Simulation summary

[r2SCAN+rVV10] C4H4CuIN2S (P-1): average Cu Bader charge = 0.50 e, average C Bader charge = 0.43 e, average N Bader charge = -1.30 e, average H Bader charge = 0.22 e, average S Bader charge = 0.03 e, average I Bader charge = -0.54 e
[r2SCAN meta-GGA] CaReN₂ (P4/mmm): average Ca Bader charge = 1.48 e, average Re Bader charge = 1.43 e, average N Bader charge = -1.46 e
[r2SCAN+U] cubic dirubidium hexafluoromanganate: average Rb Bader charge = 0.93 e, average Mn Bader charge = 2.25 e, average F Bader charge = -0.68 e
[r2SCAN meta-GGA] Ba₃PaZr₂O₉ (P3̄m1): average Ba Bader charge = 1.57 e, average Pa Bader charge = 2.59 e, average Zr Bader charge = 2.64 e, average O Bader charge = -1.40 e
[r2SCAN meta-GGA] Y2Rh2Ir3B4 (Fmmm): average Y Bader charge = 1.80 e, average Rh Bader charge = -0.33 e, average Ir Bader charge = -1.00 e, average B Bader charge = 0.01 e
[r2SCAN+rVV10] C₁₄H₁₅BrClN₃O₃ (P1̄): average C Bader charge = 0.39 e, average H Bader charge = 0.09 e, average O Bader charge = -1.23 e, average N Bader charge = -0.98 e, average Br Bader charge = -0.04 e, average Cl Bader charge = -0.21 e
[r2SCAN meta-GGA] Al₂GeSe₄ (Cccm): average Al Bader charge = 2.22 e, average Ge Bader charge = 0.85 e, average Se Bader charge = -1.32 e
[r2SCAN meta-GGA] YHfNi₂As₂ (P6₃/mmc): average Y Bader charge = 1.74 e, average Hf Bader charge = 1.77 e, average Ni Bader charge = -0.59 e, average As Bader charge = -1.16 e
[r2SCAN+rVV10] UI3Cl (C2/m): average U Bader charge = 2.07 e, average I Bader charge = -0.50 e, average Cl Bader charge = -0.57 e
[r2SCAN+U] NaTi₃F₁₀ (Fdd2): average Na Bader charge = 0.92 e, average Ti Bader charge = 2.23 e, average F Bader charge = -0.76 e
[r2SCAN meta-GGA] TiTa₂Nb (F4̄3m): average Ti Bader charge = 1.00 e, average Ta Bader charge = -0.48 e, average Nb Bader charge = -0.03 e
[r2SCAN meta-GGA] Ti₂FeP (P2₁/m): average Ti Bader charge = 1.33 e, average Fe Bader charge = -1.05 e, average P Bader charge = -1.61 e
[r2SCAN+rVV10] MgH₂P₂O₆·4H₂O (P1̄): average Mg Bader charge = 1.79 e, average H Bader charge = 0.64 e, average P Bader charge = 3.05 e, average O Bader charge = -1.43 e
[r2SCAN meta-GGA] Rh₅Cu (P4/mmm): average Rh Bader charge = -0.04 e, average Cu Bader charge = 0.18 e
[r2SCAN+rVV10] Y₄ZrSb₅ (I4/mmm): average Y Bader charge = 1.71 e, average Zr Bader charge = 1.58 e, average Sb Bader charge = -1.69 e
[r2SCAN meta-GGA] Sr₂MgCu₃Ga₄ (P4̄m2): average Sr Bader charge = 1.35 e, average Mg Bader charge = 1.44 e, average Cu Bader charge = -0.61 e, average Ga Bader charge = -0.58 e